Calculated properties

EAM (force field) predicts that ZrAu4 (space group I4/m) has a bulk modulus B0 of 134 GPa. SOGGA predicts that hexagonal Ni3NbGe2 (space group P63/mmc, #194) has an electronic density of states near the Fermi level (within about 0.4 eV) of 0.643 states/eV per atom. DFT-HSE06 gives tetragonal FeLaSi (space group P4/nmm, #129) a mean atomic volume of 20.4 Å3/atom. PET-MAD-S 1.6 (machine-learned potential) gives orthorhombic Ag3GeS4 (space group Pmn21, #31) a lowest ω_opt(Γ) (< 0 if imaginary) of 23.50 cm^-1. PET-OMat-S (machine-learned potential) gives orthorhombic Al7Cu2Pt5 (space group Cmmm, #65) a lowest ω_opt(Γ) (< 0 if imaginary) of 26.12 cm^-1. HSE06+D3 gives trigonal SnHf2SSe5 (space group P3m1, #156) (-1% biaxial strain in the (0001) plane) a relative change in the (0001) interplanar spacing of 0.463 %. v2-sregTM gives monoclinic TiCdSi2O7 (space group C2, #5) a direction-averaged hole mass mh (harmonic mean) of 2.563 m₀ and a median energy of optical excitations of 8.232 eV. DFT-r2SCAN gives Ti2Pt3Ni3 (space group Pmmm) (-0.5% uniaxial strain along [010]) a longest Pt bond length in the first coordination shell of 2.726 Å and an average lateral strain of 0.171 %. r2SCAN-L predicts that trigonal Y2SrS3 (space group P-3m1, #164) (started as P-3m1 (form 2)) has a mean atomic volume of 22.7 Å3/atom. HSE03 gives Ti5Mo4 (space group P-3m1) (+2.4% biaxial strain in the (10-10) plane) a calculated electronic band gap of 0.00 eV. DFT-HSE06 predicts that Y2Co5P2 (space group P4/mmm) (-3% biaxial strain in the (001) plane) has a calculated electronic band gap of 0.00 eV. r2SCAN+rVV10 predicts that rhombohedral MoAg2Br6 (space group R-3, #148) (-0.5% uniaxial strain along [11-20]) has an a of 6.873 Å, a lattice constant c of 17.84 Å, a calculated density of 5.421 g cm⁻³, an average nearest-neighbor distance ⟨dNN⟩ of 2.621 Å, a shortest Ag–neighbor distance in the first coordination shell of 2.803 Å and a longest Ag bond length in the first coordination shell of 2.857 Å.